Computed values

benzotriazole adsorbed on bare monoclinic ZrO2(-111), not dissociated, surface concentration 0.75E14 cm-2 / r²SCAN+rVV10 / slab deformation energy: 0.44 eV / ΔE_def of the adsorbate: 0.08 eV / E_int between the deformed adsorbate and surface: -2.23 eV / nonlocal vdW term of the adsorption energy: -0.53 eV
SiF2 adsorbed on bare NiSi(010), in the setting Pnma, whose b is the shortest axis, coverage 0.89 per nm², intact / r²SCAN+rVV10 (remark: the thin slab distorts; the surface is metastable, as it has a lower form; at best metastable, as a reacted form is lower in r2SCAN+rVV10) / slab deformation energy: 0.17 eV / ΔE_def of the adsorbate: 0.02 eV / E_int between the deformed adsorbate and surface: -2.97 eV / nonlocal vdW term of the adsorption energy: -0.22 eV / change in zero-point vibrational energy on adsorption: 0.06 eV / highest harmonic wavenumber of the adsorbate: 893 cm^-1
SiH2 adsorbed on a β-Si3N4(0001) surface terminated with 6.0 NH2 nm⁻² and 6.0 NH nm⁻², not dissociated, surface concentration 0.67E14 cm-2 / r²SCAN+rVV10 / slab deformation energy: 0.39 eV / ΔE_def of the adsorbate: 0.01 eV / E_int between the deformed adsorbate and surface: -2.27 eV / nonlocal vdW term of the adsorption energy: -0.15 eV / change in zero-point vibrational energy on adsorption: 0.13 eV / highest harmonic wavenumber of the adsorbate: 1996 cm^-1
aniline/Ta(110) adsorption system with a clean substrate surface, not dissociated, surface concentration 0.81E14 cm-2 / r²SCAN+rVV10 / slab deformation energy: 0.53 eV / ΔE_def of the adsorbate: 0.71 eV / E_int between the deformed adsorbate and surface: -5.16 eV / nonlocal vdW term of the adsorption energy: -0.78 eV
tBuOH adsorbed on α-cristobalite SiO2(101) with 2.4 OSiMe3 and 2.4 OH per nm², not dissociated, surface concentration 0.61E14 cm-2 / r²SCAN+rVV10 (remark: distant slab atoms move, so it may depend on the cell's size; one of several forms of this termination) / slab deformation energy: 0.26 eV / ΔE_def of the adsorbate: 0.02 eV / E_int between the deformed adsorbate and surface: -0.96 eV / nonlocal vdW term of the adsorption energy: -0.46 eV
atomic S adsorbed on bare Si(100), with buckled dimers (p(2×2)), coverage 0.85 per nm² / r²SCAN+rVV10 / slab deformation energy: 0.27 eV / E_int between the deformed adsorbate and surface: -5.25 eV / nonlocal vdW term of the adsorption energy: -0.11 eV / change in zero-point vibrational energy on adsorption: 0.05 eV / highest harmonic wavenumber of the adsorbate: 575 cm^-1
trimethyl(pyrrolidino)silane adsorbed on Co(0001), with a full layer of H in fcc hollows, not dissociated, surface concentration 1.19E14 cm-2 / r²SCAN+rVV10 / slab deformation energy: 0.01 eV / ΔE_def of the adsorbate: 0.03 eV / E_int between the deformed adsorbate and surface: -0.73 eV / nonlocal vdW term of the adsorption energy: -0.59 eV
CO adsorbed on amorphous HfO2 with 6.7 OH per nm², coverage 0.84 per nm², intact / r²SCAN+rVV10 (remark: one small patch, and a learned potential made the glass) / slab deformation energy: 0.05 eV / ΔE_def of the adsorbate: 0.00 eV / E_int between the deformed adsorbate and surface: -0.53 eV / nonlocal vdW term of the adsorption energy: -0.18 eV / change in zero-point vibrational energy on adsorption: 0.05 eV / highest harmonic wavenumber of the adsorbate: 2195 cm^-1
Hf(OEt)4 adsorbed on Mo(110), with half a layer of O in threefold hollows (2×1), coverage 0.55 per nm², intact / r²SCAN+rVV10 / slab deformation energy: 0.78 eV / ΔE_def of the adsorbate: 1.67 eV / E_int between the deformed adsorbate and surface: -5.63 eV / nonlocal vdW term of the adsorption energy: -1.20 eV
H2O adsorbed on Cu(100), with half a layer of Cl in fourfold hollows (c(2×2)), not dissociated, surface concentration 0.99E14 cm-2 / r²SCAN+rVV10 / slab deformation energy: 0.00 eV / ΔE_def of the adsorbate: 0.00 eV / E_int between the deformed adsorbate and surface: -0.17 eV / nonlocal vdW term of the adsorption energy: -0.08 eV / change in zero-point vibrational energy on adsorption: 0.03 eV / highest harmonic wavenumber of the adsorbate: 3885 cm^-1
FNO-adsorbed hydroxylated α-Al2O3 (0001) surface, 15.3 bridging OH groups/nm², not dissociated, surface concentration 0.73E14 cm-2 / r²SCAN+rVV10 / slab deformation energy: 0.15 eV / ΔE_def of the adsorbate: 0.20 eV / E_int between the deformed adsorbate and surface: -1.00 eV / nonlocal vdW term of the adsorption energy: -0.17 eV / change in zero-point vibrational energy on adsorption: 0.04 eV / highest harmonic wavenumber of the adsorbate: 1992 cm^-1
acetylacetone (enol) adsorbed on a free monolayer of WSe2, not dissociated, surface concentration 0.66E14 cm-2 / r²SCAN+rVV10 / slab deformation energy: 0.00 eV / ΔE_def of the adsorbate: 0.01 eV / E_int between the deformed adsorbate and surface: -0.54 eV / nonlocal vdW term of the adsorption energy: -0.37 eV
HCl on clean anatase TiO2(001), not dissociated, surface concentration 0.78E14 cm-2 / r²SCAN+rVV10 (remark: the real surface's reconstruction is left out; at best metastable, as a reacted form is lower in r2SCAN+rVV10; a bond of the surface opens) / slab deformation energy: 0.31 eV / ΔE_def of the adsorbate: 0.00 eV / E_int between the deformed adsorbate and surface: -0.74 eV / nonlocal vdW term of the adsorption energy: -0.09 eV / change in zero-point vibrational energy on adsorption: 0.07 eV / highest harmonic wavenumber of the adsorbate: 2850 cm^-1
otherwise clean Ru(0001) slab with adsorbed Hf(N(CH3)2)4, not dissociated, surface concentration 0.99E14 cm-2 / r²SCAN+rVV10 / slab deformation energy: 0.52 eV / ΔE_def of the adsorbate: 1.30 eV / E_int between the deformed adsorbate and surface: -5.76 eV / nonlocal vdW term of the adsorption energy: -1.54 eV
C2H4 adsorbed on TiN(111) with a full monolayer of NH at the next N lattice sites, not dissociated, surface concentration 1.08E14 cm-2 / r²SCAN+rVV10 (remark: an idealized termination) / slab deformation energy: 0.01 eV / ΔE_def of the adsorbate: 0.00 eV / E_int between the deformed adsorbate and surface: -0.23 eV / nonlocal vdW term of the adsorption energy: -0.15 eV / change in zero-point vibrational energy on adsorption: 0.03 eV / highest harmonic wavenumber of the adsorbate: 3210 cm^-1